CH₃ adsorbate on the Co/Si-terminated CoSi₂(110) facet by detailed balance with unit sticking on r2SCAN+rVV10//rev-vdW-DF2 (remark: the same calculation in rev-vdW-DF2 missed its lab check on binding energies) -> log10 of the desorption rate constant in s⁻¹ (200 °C) -6.0, log10 of the desorption rate constant in s⁻¹ (300 °C) -2.1, log10 of the desorption rate constant in s⁻¹ (400 °C) 0.6
InP [No. 216], Ti_In at the ISF on the (111) plane, charge state +1, relative to its bulk site on the lower-energy side of the polar fault by PBEsol on rescaled r2SCAN geometries (VASP) (remark: not checked against measurements; uncertain by about 0.005 eV from the potential step across the fault) -> site energy (0.4 Å from the fault's middle towards the cation face, in hexagonal stacking) -0.036 eV, site energy (3.0 Å from the fault's middle towards the anion face, in hexagonal stacking) -0.020 eV
vapor-phase ligand metathesis of RhCl₃ with Al(C₂H₅)₃ giving Rh(C₂H₅)Cl₂ and Al(C₂H₅)₂Cl by ωB97X-D3(BJ) -> Al-C distance (reacting bond in the second reactant) 1.96 Å, Al-C Mayer bond order (reacting bond in the second reactant) 1.03, Hirshfeld charge on the Al in the second reactant 0.57 e
clean (001) face of TiSi₂ in the C54 structure, surface Ti atom (bonded to 8 Si, and to Cl of the adsorbate; 0.1 Å above the adsorbate-free surface's top heavy atom) beside intact adsorbed MoO2Cl2, coverage = 0.64/nm2 by r2SCAN on r2SCAN+rVV10 geometries (remark: the thin slab distorts; the surface is metastable, as it has a lower form; partly dissociated, with a bond stretched by over 18%; at best metastable, as a reacted form is lower) -> Bader charge of Ti (ground state) 1.31 e, Bader charge of Ti (with the core hole, counting its charge) 0.92 e